We ran RPBE ΔSCF on r2SCAN+rVV10 geometries on a C atom (bonded to O and Co, and to Ti of the surface; one of 2 alike) of intact adsorbed CoCp(CO)2 on bare (100) face of TiN (adsorption density 0.86 nm⁻²) (remark: its lab check passed, but had no case like this; partly dissociated, with a bond stretched by over 18%) and found that its core-level C 1s binding energy (from the Fermi level, calibrated to one measured line) is 285.84 eV.
We ran r2SCAN ΔSCF on r2SCAN+rVV10 geometries on a C atom (in C4H10AlO; bonded to H, O and 2 C) of reacted AlMe2(OiPr) (split into C4H10AlO (on Ga and O) and CH3 (on Ga)) on bare (010) face of beta-Ga₂O₃ (adsorption density 0.73 nm⁻²) (remark: its lab check passed, but had no case like this; the surface is metastable, as it has a lower form; other products may be lower) and found that its core-level C 1s binding energy (from the vacuum level of the adsorbate-free surface, calibrated to one measured line) is 291.91 eV.
We ran PBEsol ΔSCF on r2SCAN+rVV10 geometries on a C atom (bonded to 3 H and N; C-N 1.43 Å; one of 7 alike) of intact adsorbed Sn(NMe2)4 on bare monoclinic ZrO2(-111) (coverage 0.75 per nm²) (remark: its lab check passed, but had no case like this) and found that its core-level C 1s binding energy (from the vacuum level of the adsorbate-free surface, calibrated to one measured line) is 290.07 eV.
We ran HSE06 ΔSCF on r2SCAN+rVV10 geometries on a C atom (in C2H6Al; bonded to 3 H and Al; one of 2 alike) of reacted AlMe3 (split into C2H6Al (on O) and C2H6 (with CH3 from the slab, with no bond to the surface)) on α-cristobalite SiO2(101) with 4.9 OCH3 per nm² (coverage 0.61 per nm²) (remark: its lab check passed, but had no case like this; other products may be lower) and found that its core-level C 1s binding energy (from the vacuum level of the adsorbate-free surface, calibrated to one measured line) is 287.64 eV.
When a C atom (in C12H10Co2O6; bonded to O and Co; one of 4 alike) of reacted dicobalt hexacarbonyl tert-butylacetylene (rearranged) on bare monoclinic HfO2(-111) (coverage 0.76 per nm²) is calculated with HSE06 ΔSCF on r2SCAN+rVV10 geometries (remark: its lab check passed, but had no case like this; other products may be lower; less sure, as electrons probably drifted into a level that the hole pulls down), the core-level C 1s binding energy (from the vacuum level of the adsorbate-free surface, calibrated to one measured line) is 294.03 eV.
When a C atom (in C8H24N4Ta; bonded to 3 H and N; one of 8 alike) of the adsorbed product of the step O-H* + Ta(NMe2)5 → O-Ta(NMe2)4* + HNMe2 on hydroxylated anatase TiO2(001), with 4.7 terminal OH per nm² (coverage 0.78 per nm²) is calculated with PBEsol ΔSCF on r2SCAN+rVV10 geometries (remark: its lab check passed, but had no case like this; the real surface's full reconstruction is left out; the product may have lower forms), the core-level C 1s binding energy (from the vacuum level of the adsorbate-free surface, calibrated to one measured line) is 291.23 eV.
We ran PBEsol ΔSCF on r2SCAN+rVV10 geometries on a C atom (in C12H33HfN4, which has no bond to the surface; bonded to 3 H and N; C-N 1.45 Å; one of 3 alike) of reacted Hf(NEtMe)4 (turned into C12H33HfN4 (with H from the slab, with no bond to the surface)) on Ru(0001), with a full layer of H in fcc hollows (coverage 0.63 per nm²) (remark: its lab check passed, but had no case like this; other products may be lower; the hole is probably overscreened in this small cell; a charge-transfer final state, so the main line may lie higher) and found that its core-level C 1s binding energy (from the Fermi level, calibrated to one measured line) is 286.98 eV.
When a C atom (bonded to 2 H and 2 C; C-C 1.51 to 1.52 Å) of intact adsorbed BuNH2 on pristine W(110) (adsorption density 0.88 nm⁻²) is calculated with r2SCAN ΔSCF on r2SCAN+rVV10 geometries (remark: its lab check passed, but had no case like this), the core-level C 1s binding energy (from the Fermi level, calibrated to one measured line) is 284.90 eV.
When a C atom (in a molecule with no bond to the surface; bonded to 3 H and N; one of 4 alike) of intact adsorbed W(NtBu)2(NMe2)2 on hydroxylated α-Al₂O₃(0001) slab carrying 15.3 bridging OH groups per square nanometer of surface (adsorption density 0.73 nm⁻²) is calculated with r2SCAN ΔSCF on r2SCAN+rVV10 geometries (remark: its lab check passed, but had no case like this), the core-level C 1s binding energy (from the vacuum level of the adsorbate-free surface, calibrated to one measured line) is 289.98 eV.
When a C atom (in C4H13N2Si; bonded to 3 H and C; one of 3 alike) of the adsorbed product of the step N-SiH2(NHtBu)* + NH2 → N-SiH(NH2)(NHtBu)* + H (earlier: SiH2(NHtBu)2 binds at N-H and loses NHtBu as tBuNH2) on β-Si₃N₄(0001) surface with 6.0 NH₂ and 6.0 NH groups per nm² (adsorption density 0.67 nm⁻²) is calculated with PBEsol ΔSCF on r2SCAN+rVV10 geometries (remark: its lab check passed, but had no case like this; the product may have lower forms), the core-level C 1s binding energy (from the vacuum level of the adsorbate-free surface, calibrated to one measured line) is 289.10 eV.
We ran HSE06 ΔSCF on r2SCAN+rVV10 geometries on a C atom (in C2H5; bonded to 3 H and C) of reacted ZnEt2 (split into C2H5Zn (on Ge) and C2H5 (on Si)) on pristine Si₀.₅Ge₀.₅(100) with buckled dimers in a p(2×2) arrangement (adsorption density 0.82 nm⁻²) (remark: its lab check passed, but had no case like this; one random arrangement of the alloy; other products may be lower) and found that its core-level C 1s binding energy (from the vacuum level of the adsorbate-free surface, calibrated to one measured line) is 289.38 eV.
We ran RPBE ΔSCF on r2SCAN+rVV10 geometries on a C atom (bonded to 3 H and Al) of intact adsorbed AlMe2(OiPr) on TaN(100) (cubic, clean, distorted) (adsorption density 0.65 nm⁻²) (remark: its lab check passed, but had no case like this; the thin slab distorts; the surface is metastable, as it has a lower form; the slab is probably too thin, so it may be 0.4 eV off; the hole is probably overscreened in this small cell) and found that its core-level C 1s binding energy (from the Fermi level, calibrated to one measured line) is 284.75 eV.
We ran HSE06 ΔSCF on r2SCAN+rVV10 geometries on a C atom (in C9H21O3Ti; bonded to H, O and 2 C; C-O 1.43 Å, C-C 1.52 Å) of the adsorbed product of the step O-H* + Ti(OiPr)4 → O-Ti(OiPr)3* + iPrOH on hydroxylated wurtzite ZnO(0001), with 5.6 bridging OH per nm² (coverage 0.92 per nm²) (remark: its lab check passed, but had no case like this; the slab has an unscreened polarization field; the slab's own field lowers the top's lines by roughly 0.2 eV against the substrate's; the product may have lower forms) and found that its core-level C 1s binding energy (from the vacuum level of the adsorbate-free surface, calibrated to one measured line) is 289.51 eV.
When a C atom (bonded to 3 H and C; one of 4 alike) of intact adsorbed Hf(NEtMe)4 on pristine Mo(110) (adsorption density 0.65 nm⁻²) is calculated with r2SCAN ΔSCF on r2SCAN+rVV10 geometries (remark: its lab check passed, but had no case like this; a charge-transfer final state, so the main line may lie higher), the core-level C 1s binding energy (from the Fermi level, calibrated to one measured line) is 285.44 eV.
We ran PBEsol ΔSCF on r2SCAN+rVV10 geometries on a C atom (bonded to H and 2 C; one of 2 alike) of intact adsorbed ScCp3 on pristine Cu(111) (adsorption density 1.14 nm⁻²) (remark: its lab check passed, but had no case like this; partly dissociated, with a bond stretched by over 18%) and found that its core-level C 1s binding energy (from the Fermi level, calibrated to one measured line) is 284.25 eV.